Formula	Space group	Method	Largest atomic moment [μB]	Magnetisation [T]	Size of the spin polarisation at Fermi level [%]	Lead of parallel spins over the best other order [meV per magnetic atom]
Sc₃MgCo₈ intermetallic	R3m	r2SCAN meta-GGA	1.73	0.71	59	68